Computed values

We ran r2SCAN meta-GGA on an O atom (neighbours Ga at 1.86 Å (which has 4 O), Zn at 1.99 Å (4 O), In at 2.14 Å (6 O); 2.71 Å from the defect) at an O vacancy (charge 0; the missing O was bonded to 3 In and 1 Zn; nearest metals In at 1.5 Å, In at 2.0 Å, In at 2.4 Å, Zn at 2.5 Å and Zn at 3.1 Å) in am-InGaZnO4 (remark: not checked against measurements; a learned potential made the glass; with the core hole its sign may differ) and found that its initial-state O 1s binding energy relative to the average for oxygen in the defect-free film is 0.35 eV and its initial-state O 1s core-level binding energy shift relative to the same atom in the defect-free structure is 0.31 eV.